Calculated properties

LiMnPaO5 (C2/c) by r2SCAN+U -> size of the Mn NMR quadrupolar coupling C_Q 15.3 MHz, highest nuclear quadrupole resonance frequency of manganese 4.50 MHz
As1 Ca2 N1 Sr1 (#123) by r2SCAN -> energy separation between the two highest valence bands 0.12 eV
C12H8Br2N4Ni (Fdd2) by r2SCAN+rVV10 -> energy above the convex hull 276 meV per atom, atomization energy per atom 5.12 eV atom⁻¹, crystal density 2.16 g/cc
Ir1 O8 Ru3 (#71) by HSE06 -> m_e* (lightest direction) 0.38 mₑ, electron DOS mass m_de 1.3 mₑ, electron effective density of states (Nc) at 300 K 3.6e+19 cm⁻³, hole effective mass m_p* 0.61 mₑ, minimum hole effective mass over all directions 0.34 mₑ, largest principal hole effective mass 1.1 mₑ
Ac2 Pa1 Rb2 S6 (#12) by r2SCAN+rVV10 -> Rb 4p orbital occupancy per atom 6.0, occupied Rb 4p band center relative to the valence band maximum -12.00 eV, Ac 6d orbital occupancy per atom 1.7, Ac 5f orbital occupancy per atom 0.4, occupied Ac 5f band center relative to the valence band maximum -3.08 eV, Pa 6d orbital occupancy per atom 2.3
Hf2 O13 Pb4 Sb2 (#44) by r2SCAN -> computed band-gap energy 1.9 eV
CsAlO₂ (caesium aluminate) (#227) by r2SCAN -> energy separation between the two highest valence bands 0.00 eV
beta-indium(II) selenide by r2SCAN+rVV10 shifted to the HSE06 gap -> computed optical absorption onset relative to E_g 0.10 eV, threshold energy for direct absorption of 10 per micrometer 3.13 eV, α at 589 nm (direct transitions only) 2.6 per μm, ideal solar conversion efficiency of a 0.5 micron thick PV cell without phonon-assisted absorption 27.7 %